Simulation summary

tetragonal SrNiSi3 (space group I4mm, no. 107), spin-orbit: if heavy by DFT-r2SCAN => ρ(300 K) for 8 nm × 8 nm wire (r2SCAN, SOC-corrected where applicable) 28.6 μΩ·cm
trigonal ScMg7N2 (space group P-3m1, no. 164), spin-orbit: if heavy by DFT-r2SCAN => ρ(300 K) for 8 nm × 8 nm wire (r2SCAN, SOC-corrected where applicable) 18.4 μΩ·cm
Ti2BS (space group P63/mmc), spin-orbit: if heavy by DFT-r2SCAN => ρ(300 K) for 8 nm × 8 nm wire (r2SCAN, SOC-corrected where applicable) 28.7 μΩ·cm
monoclinic Sc4N3 (space group C2/m, no. 12), spin-orbit: if heavy by DFT-r2SCAN => ρ(300 K) for 8 nm × 8 nm wire (r2SCAN, SOC-corrected where applicable) 29.2 μΩ·cm
orthorhombic ZrGeSi (space group Cmcm, no. 63), spin-orbit: if heavy by DFT-r2SCAN => ρ(300 K) for 8 nm × 8 nm wire (r2SCAN, SOC-corrected where applicable) 42.7 μΩ·cm
hexagonal Ni3ZnGe2 (space group P6/mmm, no. 191), spin-orbit: if heavy by DFT-r2SCAN => ρ(300 K) for 8 nm × 8 nm wire (r2SCAN, SOC-corrected where applicable) 9.7 μΩ·cm
MgCd (space group Pmma), spin-orbit: if heavy by DFT-r2SCAN => ρ(300 K) for 8 nm × 8 nm wire (r2SCAN, SOC-corrected where applicable) 14.7 μΩ·cm
rhombohedral Zr3N2 (space group R-3m, no. 166), spin-orbit: if heavy by DFT-r2SCAN => ρ(300 K) for 8 nm × 8 nm wire (r2SCAN, SOC-corrected where applicable) 56.0 μΩ·cm
orthorhombic NaBaAg (space group Cmcm, no. 63) by DFT-r2SCAN => ρ(300 K) for 8 nm × 8 nm wire (r2SCAN, SOC-corrected where applicable) 50.1 μΩ·cm, Drude momentum relaxation time of electrons at 300 K in r2SCAN, with any spin-orbit coupling correction included 12.5 fs, phonon contribution to the resistivity at 77 K from Ziman's formula with the r2SCAN functional and any spin-orbit coupling (SOC) correction 8.57 μΩ·cm, unscreened free-carrier plasma energy (r2SCAN meta-GGA, any SOC correction included) 3.22 eV, temperature coefficient of the phonon-limited resistivity at 300 K (r2SCAN, with any spin-orbit correction) 0.339 % per K, r2SCAN electrical resistivity anisotropy ratio (max/min, including any SOC correction) 1.36
YAlC (space group Cmcm) by DFT-r2SCAN => ρ(300 K) for 8 nm × 8 nm wire (r2SCAN, SOC-corrected where applicable) 41.1 μΩ·cm, Drude transport lifetime τtr at T = 300 K 28.8 fs, phonon contribution to the resistivity at 77 K from Ziman's formula with the r2SCAN functional and any spin-orbit coupling (SOC) correction 1.87 μΩ·cm, plasma energy ħω_p (r2SCAN) 2.77 eV, temperature coefficient of the phonon-limited resistivity at 300 K (r2SCAN, with any spin-orbit correction) 0.459 % per K, r2SCAN electrical resistivity anisotropy ratio (max/min, including any SOC correction) 2.29
rhombohedral Ti2AlB2N2 (space group R-3m, no. 166), spin-orbit: if heavy by DFT-r2SCAN => ρ(300 K) for 8 nm × 8 nm wire (r2SCAN, SOC-corrected where applicable) 22.2 μΩ·cm
hexagonal GaZr3N2 (space group P63/mmc, no. 194) by DFT-r2SCAN => ρ(300 K) for 8 nm × 8 nm wire (r2SCAN, SOC-corrected where applicable) 86.5 μΩ·cm, Drude momentum relaxation time of electrons at 300 K in r2SCAN, with any spin-orbit coupling correction included 7.8 fs, phonon contribution to the resistivity at 77 K from Ziman's formula with the r2SCAN functional and any spin-orbit coupling (SOC) correction 7.63 μΩ·cm, unscreened free-carrier plasma energy (r2SCAN meta-GGA, any SOC correction included) 3.04 eV, temperature coefficient of the phonon-limited resistivity at 300 K (r2SCAN, with any spin-orbit correction) 0.408 % per K, r2SCAN electrical resistivity anisotropy ratio (max/min, including any SOC correction) 1.01
hexagonal Ni3GaGe2 (space group P6/mmm, no. 191), spin-orbit: if heavy by DFT-r2SCAN => ρ(300 K) for 8 nm × 8 nm wire (r2SCAN, SOC-corrected where applicable) 10.5 μΩ·cm
trigonal Tm6C2O2N (space group P-3m1, no. 164), spin-orbit: if heavy by DFT-r2SCAN => ρ(300 K) for 8 nm × 8 nm wire (r2SCAN, SOC-corrected where applicable) 38.6 μΩ·cm
hexagonal YGaAl (space group P-6m2, no. 187), spin-orbit: if heavy by DFT-r2SCAN => ρ(300 K) for 8 nm × 8 nm wire (r2SCAN, SOC-corrected where applicable) 32.1 μΩ·cm
hexagonal Ba2PdCu (space group P63/mmc, no. 194), spin-orbit: if heavy by DFT-r2SCAN => ρ(300 K) for 8 nm × 8 nm wire (r2SCAN, SOC-corrected where applicable) 45.1 μΩ·cm